Computed values

Task: estimate the PBE+U result for rhombohedral Ac2NiPdO6 (R-3).
Answer: calculated bandgap energy 1.34 eV

Q: What does r2SCAN+rVV10 give for tetragonal BaBi2O4Cl (P4/mmm)?
A: The calculated bandgap energy is 0.00 eV.